* zero-bias junction of FE Hf0.5Zr0.5O2(001) (Pca2_1) with O-terminated IrO2(100) on both sides, 8 cation planes thick, ordered alloy, rutile IrO2 strained to fit the film, abrupt single-domain model, polarization counted from cubic fluorite, with 1/2 O removed for each outermost cation at its top interface, polarized away from the top interface, at the interface that the polarization points toward: r²SCAN+rVV10 (remark: not checked against measurements; the film reconstructed here) areal number density of film Zr to electrode O contacts 6.3 per nm², shortest distance from a film zirconium atom to an electrode oxygen atom 2.02 Å, average Zr(film)–O(electrode) bond length 2.18 Å, areal number density of film Hf to electrode Ir contacts 6.3 per nm², shortest distance from a film hafnium atom to an electrode iridium atom 2.67 Å, average Hf(film)–Ir(electrode) bond length 3.23 Å